Simulation summary

Compound & Symmetry & Method & Static dielectric constant \\
\hline
MgZnO2 & P3m1 & PBEsol & 7.6 \\